Computed values

La2WMoC3 in Cm by r2SCAN → E_f -0.30 eV atom⁻¹
HfZrCS in P-3m1, neutral C interstitial, 32-atom cell, from the pure elements by r2SCAN → defect formation enthalpy ΔH_f 2.86 eV